DFT results

Q: What does r2SCAN+rVV10 give for Na2AgAs (Cmcm)?
A: The calculated density is 4.27 g/cm³, the formation energy ΔEcp relative to the most competing phases is -50 meV per atom and the cohesive energy is 2.57 eV/atom.

Task: estimate the r²SCAN result for Sc2CrTaN4 (P63/mmc).
Answer: calculated density 7.60 g/cm³, formation energy ΔEcp relative to the most competing phases -11 meV per atom, cohesive energy 6.54 eV/atom and D(EF) 0.03 per eV per atom

Q: What does PBE give for La2Au2Bi (P4/mbm)?
A: The calculated density is 10.46 g/cm³, the formation energy ΔEcp relative to the most competing phases is 45 meV per atom, the cohesive energy is 4.29 eV/atom and the D(EF) is 0.51 per eV per atom.

Task: estimate the r²SCAN result for Li3CuRh4O8 (R-3m).
Answer: calculated density 6.71 g/cm³, formation energy ΔEcp relative to the most competing phases 75 meV per atom and cohesive energy 4.51 eV/atom

Task: estimate the r2SCAN+U result for CrWF6 (P312).
Answer: calculated density 5.90 g/cm³ and formation energy ΔEcp relative to the most competing phases 14 meV per atom

Task: estimate the r²SCAN result for Sr2ScReO6 (I4/m).
Answer: calculated density 6.51 g/cm³, formation energy ΔEcp relative to the most competing phases -29 meV per atom and cohesive energy 6.17 eV/atom

Task: estimate the r2SCAN+D4 result for HgCdAsBr (Pmma).
Answer: calculated density 6.28 g/cm³ and formation energy ΔEcp relative to the most competing phases 11 meV per atom

Task: estimate the r2SCAN+rVV10 result for Y3Th3O4Te10 (Amm2).
Answer: calculated density 7.75 g/cm³, formation energy ΔEcp relative to the most competing phases 50 meV per atom, cohesive energy 5.54 eV/atom and D(EF) 0.35 per eV per atom

Q: What does r²SCAN give for Lu3TaO7 (Amm2)?
A: The calculated density is 9.63 g/cm³, the formation energy ΔEcp relative to the most competing phases is 45 meV per atom and the cohesive energy is 7.30 eV/atom.

Q: What does r2SCAN+rVV10 give for NiSiTe (R-3m)?
A: The calculated density is 6.55 g/cm³, the formation energy ΔEcp relative to the most competing phases is 54 meV per atom, the cohesive energy is 4.35 eV/atom and the D(EF) is 0.50 per eV per atom.

Task: estimate the r²SCAN result for Na5EuO4 (P-42m).
Answer: calculated density 3.51 g/cm³, formation energy ΔEcp relative to the most competing phases 190 meV per atom and cohesive energy 3.55 eV/atom

Task: estimate the r²SCAN result for SrBe2(PO4)2 (P-3).
Answer: calculated density 3.17 g/cm³, formation energy ΔEcp relative to the most competing phases 11 meV per atom and cohesive energy 5.91 eV/atom
Measurements on SrBe2(PO4)2 (strontiohurlbutite, P21/c) find a density of 3.244 g/cm³ (calculated from X-ray cell, X-ray diffraction).